1. Al1 Bi1 O3 [No. 160]: DFT-PBEsol hole eff. mass (directional harmonic avg.) 1.367 m_e
2. Co3 Ni1 Si8 [No. 12], -0.5% (001) biaxial strain: DFT-PBEsol atomic volume 12.5 A^3/atom
3. Sn2SSe3 [C2]: DFT-PBEsol atomic volume 29.6 A^3/atom
4. Al8 Cu3 Ir1 [No. 5]: DFT (r2SCAN) (remark: doubtful: it includes the strain energy of another functional's geometry) ΔE_f -0.30 eV atom⁻¹